BiNb₅O₁₅ (P1̄) by r2SCAN => formation energy -2.53 eV/atom
LiPt (P6̄m2) by PBEsol => formation energy -0.57 eV/atom
Mn₅Ga (Cmmm) by r2SCAN => formation energy -0.10 eV/atom
In₈V₇O₂₈(PO₄) (Cmm2) by r2SCANh => formation energy -2.28 eV/atom
Ti₂FeCo₃GaGe (P3m1) by r2SCAN => formation energy -0.26 eV/atom
Ra₂Ba₂O(O₂)₃ (Pmma) by HSE06 => formation energy -1.93 eV/atom
LaN2 (C2/c) by r2SCAN => formation energy -1.05 eV/atom
ordered GeSe₀.₅S₀.₅ (R3m) by r2SCAN+rVV10 => formation energy -0.19 eV/atom
CaInN (P6₃mc) by r2SCAN => formation energy -0.66 eV/atom
SrBi₂O₂F₄ (I4/mmm) by r2SCAN+rVV10 => formation energy -2.75 eV/atom
Bi2SF4 (P-3m1) by r2SCAN+rVV10 => formation energy -1.81 eV/atom
CaY₂HfTe₆ (C2/m) by r2SCAN+rVV10 => formation energy -1.47 eV/atom
BeSc2Se4 (Fd-3m) by r2SCAN => formation energy -1.61 eV/atom
gallium(III) molybdate (R3̄c) by r2SCAN+U => formation energy -1.98 eV/atom
CaPd₂Ga₂ (Fddd) by r2SCAN => formation energy -0.73 eV/atom
U4Zr5C9 (I4/mmm) by r2SCAN => formation energy -0.67 eV/atom
Na₇Ca₃Mo₆O₂₅ (P6̄) by r2SCAN+U => formation energy -2.26 eV/atom
LaMnSbO₆ (P312) by r2SCAN+U => formation energy -2.44 eV/atom
MoTeO₆ (P2₁/c) by r2SCANh => formation energy -1.46 eV/atom
La₄O₅Te (I4̄) by r2SCAN => formation energy -3.41 eV/atom
tetrapotassium divanadate (P2₁2₁2₁) by r2SCAN => formation energy -2.47 eV/atom
YTaN₂ (P6₃/mmc) by r2SCAN => formation energy -1.64 eV/atom
Li2MgTi3O8 (P4332) by PBEsol => formation energy -2.90 eV/atom
Cu₆Cd₅PtAl₆S₁₈ (Cm) by r2SCANh => formation energy -0.87 eV/atom